{"compound": "RuUSb", "space_group": "P-62m, No. 189", "method": "r2SCAN", "remark": "the crystal is unstable", "energy given off in reacting with ice [eV per molecule]": 3.33}
{"compound": "Ga2U", "space_group": "P6/mmm, No. 191", "method": "r2SCAN", "energy given off in reacting with ice [eV per molecule]": 3.26}
{"compound": "UNSe", "space_group": "R-3m, No. 166", "method": "r2SCAN", "remark": "the crystal is unstable", "energy given off in reacting with ice [eV per molecule]": 1.05}
{"compound": "TcU2C2", "space_group": "I4/mmm, No. 139", "method": "r2SCAN", "remark": "the crystal is unstable", "energy given off in reacting with ice [eV per molecule]": 3.91}
{"compound": "RuUB4", "space_group": "Cmmm, No. 65", "system": "species: ice, start: crystal", "method": "PBE", "energy given off in reacting with ice [eV per molecule]": 0.78, "mass that the first step takes up from ice [%]": 8.5}